Computed values

reduced-density amorphous InGaZnO4 (ρ = 5.24 g cm⁻³), O atom (bonded to 2 In and 1 Zn; 2.91 Å from the defect) at interstitial H (charge +1; as a hydroxyl; nearest metals Zn at 2.4 Å, Zn at 2.4 Å, In at 2.7 Å, In at 2.7 Å and In at 2.7 Å)
functional: DFT-r2SCAN
remark: such values missed their lab check; a learned potential made the glass
C_Q(¹⁷O): 4.20 MHz
quadrupolar asymmetry: 0.39